Mo/o-ZrO₂/Mo stack in short circuit ((001)-oriented Pca2_1 film, (110)-oriented metal), 8 cation planes thick, bcc Mo strained to fit the film, abrupt single-domain model, polarization counted from cubic fluorite, with 1 O removed for each outermost cation at its top interface by RPBE on r2SCAN+rVV10 geometries (remark: not checked against measurements) → difference between the polarities in the two interfaces' mean electron barrier (polarized up minus down) -0.39 eV
TiN/o-HfO₂/TiN stack in short circuit ((001)-oriented Pca2_1 film, Ti-terminated (111) electrodes), 8 cation planes thick, rock-salt TiN strained to fit the film, abrupt single-domain model, polarization counted from cubic fluorite, with 1/2 F added for each outermost cation at its top interface by RPBE on r2SCAN+rVV10 geometries (remark: not checked against measurements) → difference between the polarities in the two interfaces' mean electron barrier (polarized up minus down) -0.35 eV, energy difference between the polarities (polarized up minus down) -0.19 J/m²
W/o-HfO₂/W stack in short circuit ((001)-oriented Pca2_1 film, (110)-oriented metal), 8 cation planes thick, bcc W strained to fit the film, abrupt single-domain model, polarization counted from cubic fluorite, with 1/2 O added and 1/2 H added for each outermost cation at its top interface by LDA on r2SCAN+rVV10 geometries (remark: not checked against measurements) → difference between the polarities in the two interfaces' mean electron barrier (polarized up minus down) -0.22 eV, energy difference between the polarities (polarized up minus down) 0.03 J/m²
W/o-Hf₀.₅Zr₀.₅O₂/W stack in short circuit ((001)-oriented Pca2_1 film, (110)-oriented metal), 8 cation planes thick, ordered alloy, bcc W strained to fit the film, abrupt single-domain model, polarization counted from cubic fluorite, with Sr in place of all the outermost cations and 1 O removed for each outermost cation at its top interface by PBEsol on r2SCAN+rVV10 geometries (remark: not checked against measurements) → difference between the polarities in the two interfaces' mean electron barrier (polarized up minus down) 0.63 eV
MFM capacitor of wurtzite-structure Al₀.₆₇Sc₀.₃₃N (0001) on Mo(110) and under W(110), with the electrodes shorted, 8 cation planes thick, ordered alloy with zigzag chains of the rarer cation, bcc Mo and bcc W strained to fit the film, abrupt single-domain model by PBEsol on r2SCAN+rVV10 geometries (remark: not checked against measurements) → difference between the polarities in the two interfaces' mean electron barrier (polarized up minus down) 0.10 eV, energy difference between the polarities (polarized up minus down) -0.18 J/m²
RuO₂/o-Hf₀.₅Zr₀.₅O₂/RuO₂ stack in short circuit ((001)-oriented Pca2_1 film, O-terminated (100) electrodes), 8 cation planes thick, ordered alloy, rutile RuO2 strained to fit the film, abrupt single-domain model, polarization counted from cubic fluorite, with 1/2 H added for each outermost cation at its top interface by PBEsol on r2SCAN+rVV10 geometries (remark: not checked against measurements; an electrode reconstructed; sensitive to spin) → difference between the polarities in the two interfaces' mean electron barrier (polarized up minus down) 0.35 eV
short-circuited Ir(111)/Hf₀.₅Zr₀.₅O₂(111)/Ir(111) capacitor with the film in the ferroelectric Pca2_1 phase, 6 cation planes thick, ordered alloy, fcc Ir strained to fit the film, abrupt single-domain model, polarization counted from cubic fluorite, with 1/2 H added for each outermost cation at its top interface by TASK on r2SCAN+rVV10 geometries (remark: not checked against measurements) → difference between the polarities in the two interfaces' mean electron barrier (polarized up minus down) -0.21 eV
tetragonal (P4mm) PbZr₀.₅Ti₀.₅O₃(001) sandwiched between short-circuited Ag(001) electrodes, 16 cation planes thick, ending in (Zr,Ti)O2 below and PbO above, ordered alloy, fcc Ag strained to fit the film, single domain by r2SCAN+rVV10 (remark: not checked against measurements; sensitive to the k-mesh; an interface reacted) → difference between the polarities in the two interfaces' mean electron barrier (polarized up minus down) 0.70 eV
wurtzite Al₀.₆₇Sc₀.₃₃N(0001) thin-film capacitor with its top and bottom Pt(111) electrodes shorted together, 8 cation planes thick, ordered alloy with zigzag chains of the rarer cation, fcc Pt strained to fit the film, abrupt single-domain model, with Hf in place of all the outermost cations at its top interface by PBEsol on r2SCAN+rVV10 geometries (remark: not checked against measurements) → difference between the polarities in the two interfaces' mean electron barrier (polarized up minus down) -0.85 eV, energy difference between the polarities (polarized up minus down) -0.88 J/m²
wurtzite Al₀.₆₇Sc₀.₃₃N(0001) thin-film capacitor with its top and bottom Mo(110) electrodes shorted together, 8 cation planes thick, ordered alloy with zigzag chains of the rarer cation, bcc Mo strained to fit the film, single domain, with Ga in place of all the outermost cations at its top interface by RPBE on r2SCAN+rVV10 geometries (remark: not checked against measurements; an interface reacted) → difference between the polarities in the two interfaces' mean electron barrier (polarized up minus down) 0.37 eV, energy difference between the polarities (polarized up minus down) -0.86 J/m²
TiN/o-Hf₀.₅Zr₀.₅O₂/TiN stack in short circuit ((001)-oriented Pca2_1 film, Ti-terminated (111) electrodes), 8 cation planes thick, ordered alloy, rock-salt TiN strained to fit the film, abrupt single-domain model, polarization counted from cubic fluorite, with Pt in place of the metal of the electrode's first plane at its top interface by PBEsol on r2SCAN+rVV10 geometries (remark: not checked against measurements; an electrode reconstructed) → difference between the polarities in the two interfaces' mean electron barrier (polarized up minus down) 0.35 eV, energy difference between the polarities (polarized up minus down) -2.00 J/m²
shorted capacitor of polar (Pca21) Hf0.5Zr0.5O2 (001) on Ti-ended TiN(111) and under Al(111), 8 cation planes thick, ordered alloy, rock-salt TiN and fcc Al strained to fit the film, abrupt single-domain model, polarization counted from cubic fluorite by LDA on r2SCAN+rVV10 geometries (remark: not checked against measurements; the top electrode is strained by up to 6.9%; an electrode reconstructed) → difference between the polarities in the two interfaces' mean electron barrier (polarized up minus down) 0.49 eV, energy difference between the polarities (polarized up minus down) -0.32 J/m²
a shorted capacitor of wurtzite Al0.67Sc0.33N (0001) between Ti-ended TiN(111) electrodes, 8 cation planes thick, ordered alloy with zigzag chains of the rarer cation, rock-salt TiN strained to fit the film, abrupt single-domain model, with W in place of the metal of the electrode's first plane at its top interface by LDA on r2SCAN+rVV10 geometries (remark: not checked against measurements; the electrode is strained by up to 5.6%; an electrode reconstructed) → difference between the polarities in the two interfaces' mean electron barrier (polarized up minus down) -0.13 eV, energy difference between the polarities (polarized up minus down) -1.01 J/m²
wurtzite-phase AlN (0001) layer between two grounded Ru (0001) contacts, 8 cation planes thick, hcp Ru strained to fit the film, abrupt single-domain model, with 1/3 N added for each outermost cation at its top interface by RPBE on r2SCAN+rVV10 geometries (remark: not checked against measurements) → difference between the polarities in the two interfaces' mean electron barrier (polarized up minus down) 0.17 eV, energy difference between the polarities (polarized up minus down) -0.94 J/m²
shorted capacitor of polar (Pca21) Hf0.5Zr0.5O2 (001) on Ti-ended TiN(111) and under Ir(111), 8 cation planes thick, ordered alloy, rock-salt TiN and fcc Ir strained to fit the film, abrupt single-domain model, polarization counted from cubic fluorite by LDA on r2SCAN+rVV10 geometries (remark: not checked against measurements; the top electrode is strained by up to 6.9%) → difference between the polarities in the two interfaces' mean electron barrier (polarized up minus down) 0.68 eV, energy difference between the polarities (polarized up minus down) -1.86 J/m²